Compound  Space group  Case  Method  Remark  Highest Γ-point phonon frequency [cm⁻¹]
Mn1 O6 Se1 Sr2  I4/m  cell parameters taken from Sr₂MnTeO₆  r2SCAN meta-GGA  without LO-TO splitting  511
Hf2 O7 Ra2 Sr1  I4/mmm  cell parameters taken from Ba₂SrHf₂O₇  DFT (PBEsol)  without LO-TO splitting  786
Al1 Ca2 Sn3  Cm  -  MACE-MPA-0 (machine-learned potential)  without LO-TO splitting  207
KSmSe2  R-3m  at 1 GPa  DFT (PBEsol)  without LO-TO splitting  164
dipotassium disulfide  P6₃/mmc  -  Hartree-Fock  without LO-TO splitting  496
tetracobalt nitride  Pm3̄m  biaxially strained by -3% in the (111) plane  SevenNet-0 (machine-learned potential)  without LO-TO splitting  404
Br1 Ga1 O4 Sb2  P4/mmm  -  DFT (PBEsol)  without LO-TO splitting  590
SrGeNb2O8  C2/m  -  SevenNet-0 (machine-learned potential)  without LO-TO splitting  890